First-principles data

cubic scandium oxide (space group Ia-3), Rh_{Sc}, lattice site of multiplicity 8 and Wyckoff letter a, bonded to 6 O, bond lengths averaging 2.12 Å; HSE; distance from the Rh atom to its nearest neighbour, O (charge +4): 1.91 Å; displacement of the Rh atom from the lattice site (charge +4): 0.01 Å; distance from the Rh atom to its nearest neighbour, O (charge +2): 1.96 Å; displacement of the Rh atom from the lattice site (charge +2): 0.00 Å; distance from the Rh atom to its nearest neighbour, O (charge +1): 1.98 Å; displacement of the Rh atom from the lattice site (charge +1): 0.00 Å
HfZrO₄ (HZO) (space group P-1), Rh_{Hf}, alloy with ordered site occupancies; r²SCAN (remark: this charge state isn't settled); distance from the Rh atom to its nearest neighbour, O (charge +4): 1.86 Å; displacement of the Rh atom from the lattice site (charge +4): 0.43 Å